According to GGA-PBEsol, SnCoGe (No. 216) has a formation energy from the elements of -0.12 eV per atom.
According to r²SCAN+SOC, the Ir2Sn3(110) surface (No. 15) (t_film = 10.3 Å) has a work function of 4.52 eV.
According to MACE-MPA-0 (machine-learned potential), mercury at the gallium position (site 2 of 2) in In2Ga3AlAs6 (No. 115) (1 out of 6) has a ΔE_sub of 1.06 eV.
According to GAM, rhodium at the nickel position in barium nickelate (No. 186) (1 out of 6) has a net spin magnetisation per cell of 1.002 μB and a largest atomic spin magnetic moment of 0.631 μB.
According to rev-vdW-DF2, Al substituting for Sn in FrSnBr3 (Pm-3m) (25% Al) (remark: doubtful) has a net spin magnetisation per cell of 0.406 μB and a largest atomic spin magnetic moment of 0.067 μB.
According to GGA-PBEsol, a neutral arsenic antisite on the indium site (next to 2 As and 2 P) in In2Ga4P3As3 (No. 1) (24-atom cell, chemical potentials of the pure elements) has an E_form of 1.41 eV.
According to DFT-LDA, Mg2ZnBN3 (No. 139) (remark: doubtful: it includes the strain energy of another functional's geometry) has an alloy formation enthalpy from the P4/mmm parent compounds Mg3BN3 and Zn3BN3 of -19.59 meV atom⁻¹.
At the rVV10 level, NbMo2S2Se4 (Cm) shows a cell volume per atom of 20.8 Å^3/atom.
According to BLYP, the SrLaO4(010) surface (No. 8) (t_film = 8.1 Å) has a DOS near E_F (about ±0.2 eV) of 1.175 states/eV per atom.
According to PET-OMAD-S+D3(BJ) (machine-learned potential), Sc3Al3SiN5 (Cm) (middle pair) (remark: doubtful: the cells may differ in a second way, such as a distortion that only some of them made, so their differences needn't come from the stated change) has an energy of the pair relative to the two isolated defects of -3.362 eV.
At the r2SCAN meta-GGA level, W2Ga2Al7 (C2/m) shows a DOS near E_F (about ±0.4 eV) of 0.330 states/eV per atom.
According to r2SCAN meta-GGA, a neutral V-on-Nb antisite (next to 12 Nb, 1 Pt and 1 V) in Nb6VPt (I4/mmm) (32-atom cell) has a DOS near E_F (about ±0.4 eV) of 0.904 states/eV per atom.
According to GGA-PBEsol, the MnCo3Al2(101) surface (No. 123) (t_film = 10.7 Å) has a total magnetic moment per atom of 0.78 μB/atom.
According to vdW-DF-C09, a (001) slab of Ru2Co3 (slab thickness ca. 13 Å, Miller indices {110} in the underlying cubic lattice, Pd substitution at the outermost Ru positions) has a total magnetic moment per atom of 1.01 μB/atom.
According to rev-vdW-DF2, SrAg2Zn (R3m) has a DOS near E_F (about ±0.2 eV) of 0.433 states/eV per atom and a Fermi-surface average of v_F of 7.581 10⁵ m/s.
At the r²SCAN+D3(BJ)-ATM+SOC level, the TaW4Mo(11-20) surface (No. 164) (t_film = 11.2 Å) shows a DOS near E_F (about ±0.2 eV) of 0.569 states/eV per atom.